Computed values

RPBE run on Zn segregated to the Σ3 (112)[1-10] coherent twin STGB in body-centred cubic Mo, with 1.37 solute atoms per square nanometre (remark: the same calculation in r2SCAN missed its lab check) finished: lowest segregation energy E_seg,min with respect to the most stable solute site in bulk Mo (negative if bound) = -0.16 eV